First-principles data

| crystal | space group | theory | volume-specific absorption cross-section σ_abs/V of a small sphere in H₂O (400–700 nm) [μm²/μm³] | volume-specific absorption cross-section σ_abs/V of a small sphere in H₂O (700–1350 nm) [μm²/μm³] |
|---|---|---|---|---|
| LaCuGa2Al4 | P4/mmm | DFT-r2SCAN | 9.9 | 4.4 |
| PdSc3N | #221 | DFT-r2SCAN | 15 | 11 |
| IrLaSi2 | #166 | DFT-r2SCAN | 17 | 8.3 |
| ScYB12 | #123 | DFT-r2SCAN | 11 | 21 |